DFT results

P migration by the interstitial mechanism in NbAl3 (space group I4/mmm) (at the highest saddle for diffusion within the (001) plane, P next to 5 Al and 2 Nb, host Al displaced off the lattice sites) was studied in r2SCAN, where its shortest phosphorus-aluminum distance equals 2.16 Å, its shortest phosphorus-niobium distance equals 2.31 Å, its P offset from the closest perfect-lattice Al position (a vacancy) equals 0.80 Å and its P hop length equals 2.17 Å.